Computed values

Within PBEsol, a two-dimensional (2D) nanosheet of B6P5N (remark: doubtful: the cell and its end members may not have kept one structure) is found to have an E_mix (reference: BN and BP sheets of the same type) of 151.5 meV per atom.

A two-dimensional (2D) nanosheet of B4PN3 was studied in PBE (remark: doubtful: the cell and its end members may not have kept one structure), where its E_mix (reference: BN and BP sheets of the same type) equals 374.3 meV per atom.